Formula & System & Theory & Remark & Result \\
\hline
amorphous multicomponent oxide with In, Ga and Zn cations in a mole ratio of 1:1:4 & Zn atom (bonded to 6 O; 3.29 Å from the defect) at an O vacancy (charge 0; the missing O was bonded to 1 In and 3 Zn; nearest metals Zn at 1.5 Å, Zn at 1.7 Å, Zn at 1.8 Å, In at 2.3 Å and Zn at 3.3 Å) & HSE06 on r2SCAN geometries & such values missed their lab check; a learned potential made the glass & ⁶⁷Zn quadrupole coupling C_Q (eQV_zz/h) 13.9 MHz \\
low-density a-InGaZnO$_4$ (ρ = 5.53 g/cm³) & Zn atom (bonded to 3 O; to 4 O without the defect; 1.92 Å from the defect) at an O vacancy (charge 0; the missing O was bonded to 2 Ga and 2 Zn; nearest metals Ga at 1.2 Å, Zn at 1.8 Å, Zn at 1.9 Å, Ga at 2.6 Å and Ga at 2.9 Å) & DFT (r2SCAN) & such values missed their lab check; a learned potential made the glass & ⁶⁷Zn quadrupole coupling C_Q (eQV_zz/h) -11.8 MHz; η$_Q$ 0.39 \\